Compound, Case, Functional, Remark, Quadrupole coupling C_Q of ⁷¹Ga [MHz], Field-gradient asymmetry η
reduced-density amorphous InGaZnO4 (ρ = 5.53 g cm⁻³), "Ga atom (neighbours O at 1.84, 1.87 and 1.87 Å; H at 1.56 Å; nearest metal Zn at 3.14 Å; 1.56 Å from the defect) at an O vacancy holding one H (charge -1; as H on metal; the missing O was bonded to 1 In and 2 Ga; nearest metals Ga at 1.6 Å, In at 2.3 Å, Ga at 2.6 Å, Zn at 3.5 Å and Ga at 3.5 Å)", r2SCAN meta-GGA, "such values missed their lab check; a learned potential made the glass; metals trap two of the electrons, and in HSE06 such forms are almost never as stable as charge +1; includes a lasting rearrangement of the glass", -20.5, 0.64